DFT results

crystal, case, functional, remark, result
gas-phase dissociative electron attachment e⁻ + HfCp2H → HfCp2⁻ + H, -, PBE0-D3(BJ)//ωB97X-D3(BJ), not checked against measurements, reaction threshold energy from thermochemistry at 0 K 2.93 eV
polar orthorhombic Hf0.5Zr0.5O2 (space group 29) with cation-site Ca at 6.25% and compensating O vacancies on 3.12% of the O sublattice, "zero stress, single Hf15Zr15Ca2O62 SQS, single domain, axis 1 ∥ long axis, axis 3 ∥ P (fluorite reference)", r2SCAN+rVV10, not checked against measurements, "33 component of the piezoelectric strain tensor d -1.9 pm/V; 31 component of the piezoelectric strain tensor d -0.5 pm/V; 32 component of the piezoelectric strain tensor d -3.4 pm/V; 15 component of the piezoelectric strain tensor d -1.8 pm/V; 24 component of the piezoelectric strain tensor d 7.1 pm/V; effective d33,f of a film clamped by its substrate, along c -3.22 pm/V"
single O2 molecule in an interstitial position in amorphous 1:5 In-Zn oxide, "next to a void, where at charge 0 it settles as molecular O2 in the triplet state, one O lacking metal bonds and the other forming a 2.27 Å bond to Zn", HSE, "a learned potential made the glass; not checked against measurements, and a related check on crystals missed; one site in one model", transition level (0/-2) below E_c 0.94 eV; acceptor level (0/-1) below E_c 0.92 eV; double acceptor level (-1/-2) below E_c 0.97 eV
BC adsorbate on the silicon-terminated (112) face of tetragonal-phase WSi2, -, optB88-vdW//rev-vdW-DF2, the same calculation in rev-vdW-DF2 missed its lab check, "energy of formation from BH3(g), CH4(g) and H2(g) 0.90 eV"
amorphous-phase HfO2, "5 configurations, 108 atoms/cell", PBE0-D3(BJ) on r2SCAN+rVV10 geometries, a learned potential made the glass, theoretical median band gap E_g at Γ (band tails included) 6.33 eV
"hydroxyl-terminated anatase-phase TiO2(001) carrying 4.7 singly coordinated OH groups per nm², after 1.6 OH groups per nm² were each replaced by one Br", 1.28 nm² supercell, r2SCAN+rVV10, "a rebuilt layer, which a real surface needn't reach", "valence band maximum of the slab's upper half relative to vacuum -7.17 eV; lowest empty level of the top half of the slab, measured from vacuum -5.37 eV"
the reaction SiOC(CF3)(CHC(CF3)(O))* → hfac* + Si* on Ir(111), hfac: hexafluoroacetylacetonate, RPBE//rev-vdW-DF2, not checked against measurements, "surface reaction energy ΔE, each adsorbate in its own cell 0.40 eV"
H2 on Mo(110) with 2.7 preadsorbed CH2CHCH2 per nm², supercell area of 1.12 nm², rev-vdW-DF2, this method missed its lab check on clean surfaces, adsorption energy E_ads (negative = bound) -0.40 eV
"MgO(111) (hydroxylated, bridging OH: 13.1 nm⁻²)", "Cl atom (bonded to Si; one of 2 alike) of intact adsorbed SiCl4, θ = 1.09 nm⁻²", HSE06 ΔSCF on r2SCAN+rVV10 geometries, not checked against measurements; a bond of the surface opens, Cl 2p3/2 core-electron binding energy shift (ΔCEBE) relative to Cl bound to Si in an isolated SiCl4 molecule -4.48 eV
CsCl-type LiTl, r2SCAN lattice parameters and atomic positions, r2SCAN + spin-orbit coupling, -, G/A (ballistic) across (001) 0.597 ×10¹⁵ S/m²; G/A (ballistic) across (110) 0.696 ×10¹⁵ S/m²; G/A (ballistic) across (111) 0.753 ×10¹⁵ S/m²
(0001) facet of LaF3, "reaction La* + F* + Hhfac(g) → La(hfac)* + HF(g) at a top La atom (originally bonded to 9 F), 1.33 nm² supercell", RPBE//r2SCAN+rVV10, not checked against measurements, ΔE_uptake of the ligand 0.60 eV
a-InGaZnO (In:Ga:Zn = 10:1:1), "O atom (of a hydroxyl; neighbours Ga at 1.99 Å (which has 5 O), In at 2.23 Å (4 O), In at 2.33 Å (6 O); H at 1.033 Å; 1.03 Å from the defect) at an O vacancy holding two H (charge +2; as one H on metal and a hydroxyl; the missing O was bonded to 3 In and 1 Zn; nearest metals In at 1.9 Å, In at 2.3 Å, Zn at 2.6 Å, In at 2.8 Å and In at 3.4 Å)", r²SCAN, "not checked against measurements; a learned potential made the glass; without the cell's charged background, about 0.2 eV higher per unit of positive charge; with the core hole its sign may differ", "O 1s binding energy shift in the initial-state approximation, relative to the O mean in the pristine film 0.81 eV; ΔE_B(O 1s, initial state) with respect to the same site in the defect-free cell 0.49 eV"
pristine Cu(111) compared to a-SiO2 with a surface OH density of 4.1 per nm², "initial uptake of trichloro(cyclopentadienyl)hafnium after the inhibitor butanethiol (100 Pa; a layer with a one-molecule gap in each cell wherever it stays), gas-phase precursor at a pressure of 10 Pa", transition-state theory on r2SCAN+rVV10 (no better than guessing on published processes), "this method missed its lab check on sticking probabilities; first steps on ideal surfaces, not a film's selectivity; one patch of a glass that a learned potential made; the limits are for a further step that takes 1 s or no time; the slab has a lower form; this approach missed its lab check on selectivity; uptake on SiO2 may be too low", "lower bound on the base-10 logarithm of the uptake rate on Cu(111) relative to SiO2 at 150 °C -27.6; lower bound on the base-10 logarithm of the uptake rate on Cu(111) relative to SiO2 at 250 °C -23.9; upper bound for the uptake rate on Cu(111) relative to that on SiO2, as log10, at 150 °C -19.6; upper bound for the uptake rate on Cu(111) relative to that on SiO2, as log10, at 250 °C -15.6"
gas-phase dissociative ionization e⁻ + ZnEt(tBu) → ZnEt⁺ + tBu + 2 e⁻, -, r2SCAN-D4//ωB97X-D3(BJ), not checked against measurements, reaction threshold energy from thermochemistry at 0 K 9.30 eV
"Au(100) slab, initially bare, with Br surface coverage of 5.9 atoms per square nanometre", "removal of one surface atom as AuBr3(g), 1.34 nm² supercell", rev-vdW-DF2//r2SCAN+rVV10, not checked against measurements; an upper bound, "E_removal (easiest site found, any ligands from the surface) 4.29 eV"
F on O's site in amorphous In-Ga oxide (In:Ga = 3:1), "mean over sites, Fermi level at the conduction band minimum, against ½F2 and ½O2", DD-PBE0, a learned potential made the glass; not checked against measurements; some sites trap no further electrons, formation energy in charge state +1 -0.79 eV